Calculated properties

Nb2MgN4 [P41212] by r²SCAN => calculated VBM–CBM gap 1.17 eV
K2SiC23N(PF6)F6 [P1] by HSE06 => calculated VBM–CBM gap 0.32 eV
IrInFeS5 [P2/m] by r2SCAN+rVV10 => calculated VBM–CBM gap 0.51 eV
TeO2F2 [P21/c] by r2SCANh => calculated VBM–CBM gap 3.99 eV
VSb3S6 [P21/m] by r2SCAN+rVV10 => calculated VBM–CBM gap 0.49 eV
silver orthovanadate [R3c] by DD-r2SCANH with spin-orbit coupling => calculated VBM–CBM gap 2.74 eV
Cs4AgCu(HF2)F7 [Pmmm] by r2SCAN+U+rVV10 => calculated VBM–CBM gap 0.60 eV
LaYTiO5 [P21/c] by r²SCAN => calculated VBM–CBM gap 3.04 eV
Hf8N5 [P-4m2] by r²SCAN => calculated VBM–CBM gap 0.00 eV
PdV3Sb3 [C2/m] by r2SCAN+rVV10 => calculated VBM–CBM gap 0.00 eV
WMnZn2S6 [C2] by r2SCAN+rVV10 => calculated VBM–CBM gap 0.84 eV
TcVO4 [I41md], spin-paired calculation by r2SCAN+U => calculated VBM–CBM gap 0.00 eV
YRu3P4 [Cmcm] by r2SCAN+rVV10 => calculated VBM–CBM gap 0.00 eV
RuNbInS5 [Pm] by r2SCAN+rVV10 => calculated VBM–CBM gap 0.64 eV
NiPd11Tl4H3 [I-4m2], no spin by r²SCAN => calculated VBM–CBM gap 0.00 eV
V2Mg4Cu2O11 [C2/m] by HSE06 => calculated VBM–CBM gap 1.78 eV
YCo(BO3)2 [P-31c] by r2SCAN+U => calculated VBM–CBM gap 3.01 eV
Be4CuLi [F-43m] by HSE06 => calculated VBM–CBM gap 0.00 eV
Cu8TbK5F32 [P422] by DD-r2SCANH (remark: 4f levels left out) => calculated VBM–CBM gap 7.43 eV
GaGe3N5 [P63/m] by r²SCAN => calculated VBM–CBM gap 2.08 eV
Gd2SnO4 [P21/c] by r2SCAN+rVV10 => calculated VBM–CBM gap 1.90 eV
BiTlKF6 [Pmmm] by QSGW => calculated VBM–CBM gap 5.41 eV
Ni6Fe10O21 [P-3] by r2SCAN+U => calculated VBM–CBM gap 2.14 eV
Bi2ZnFeTe5 [P-3m1] by r2SCAN+rVV10 => calculated VBM–CBM gap 0.65 eV
strontium difluoride [P4/nmm] by HSE06 => calculated VBM–CBM gap 8.72 eV
KSbTeSe [P21/m] by G0W0 with spin-orbit coupling => calculated VBM–CBM gap 0.58 eV
GeSbSe4 [Pm] by r2SCAN+rVV10 => calculated VBM–CBM gap 0.00 eV
V8Ta3MnN6 [Cm] by r²SCAN => calculated VBM–CBM gap 0.00 eV
V2AlO4 [I41md] by r2SCANh => calculated VBM–CBM gap 1.09 eV
RbHg2O2 [C2/m] by HSE06 => calculated VBM–CBM gap 1.98 eV
SnGeSi2 [P-3] by r²SCAN => calculated VBM–CBM gap 0.00 eV
Ru2Cd2O7 [Fd-3m] by HSE06 => calculated VBM–CBM gap 1.49 eV